First-principles data

| Compound | Space group | Theory | Result |
|---|---|---|---|
| La$_{5}$Ir$_{2}$Au$_{2}$ | Cmce | DFT (r2SCAN) | D(E$_{F}$) with spin-orbit interaction 0.90 per eV per atom |
| ZrTa$_{8}$Nb$_{2}$ | C2/m | DFT (r2SCAN) | D(E$_{F}$) with spin-orbit interaction 1.41 per eV per atom; cohesive energy E$_{c}$ including the spin-orbit interaction 7.08 eV per atom |
| V$_{6}$PtAl | Pm$\bar{3}$ | DFT (r2SCAN) | D(E$_{F}$) with spin-orbit interaction 1.05 per eV per atom; cohesive energy E$_{c}$ including the spin-orbit interaction 4.93 eV per atom |
| Hf$_{2}$FeZn | P4/mmm | DFT (r2SCAN) | D(E$_{F}$) with spin-orbit interaction 0.53 per eV per atom; cohesive energy E$_{c}$ including the spin-orbit interaction 4.70 eV per atom |
| Tl2CuSnCl6 | Fm-3m | r2SCAN+rVV10 | D(E$_{F}$) with spin-orbit interaction 0.12 per eV per atom |
| Y4CoSn | C2/c | DFT (r2SCAN) | D(E$_{F}$) with spin-orbit interaction 0.62 per eV per atom |
| Ta$_{4}$ZnC$_{3}$ | P6$_{3}$/mmc | DFT (r2SCAN) | D(E$_{F}$) with spin-orbit interaction 0.09 per eV per atom; cohesive energy E$_{c}$ including the spin-orbit interaction 7.40 eV per atom |
| HfCo$_{2}$Cu | P4/mmm | DFT (r2SCAN) | D(E$_{F}$) with spin-orbit interaction 0.39 per eV per atom; cohesive energy E$_{c}$ including the spin-orbit interaction 4.89 eV per atom |
| TaWZn$_{4}$ | F$\bar{4}$3m | DFT (r2SCAN) | D(E$_{F}$) with spin-orbit interaction 0.33 per eV per atom; cohesive energy E$_{c}$ including the spin-orbit interaction 3.56 eV per atom |
| MgNi$_{14}$Ir | Amm2 | DFT (r2SCAN) | D(E$_{F}$) with spin-orbit interaction 1.12 per eV per atom; cohesive energy E$_{c}$ including the spin-orbit interaction 4.48 eV per atom |
| Ag$_{5}$Sn$_{2}$Se$_{7}$ | C2 | r2SCAN+rVV10 | D(E$_{F}$) with spin-orbit interaction 0.42 per eV per atom |
| Hf$_{8}$Fe$_{2}$Pt | C2/m | DFT (r2SCAN) | D(E$_{F}$) with spin-orbit interaction 0.75 per eV per atom; cohesive energy E$_{c}$ including the spin-orbit interaction 5.85 eV per atom |